Computed values

Calculations on a tin atom occupying a gallium lattice site (SnGa) in HfFeCoGa [F4̄3m, #216] (1-in-8 replacement) with SCAN+rVV10 (remark: doubtful: it includes the strain energy of another functional's geometry) yield a substitutional energy of 0.95 eV.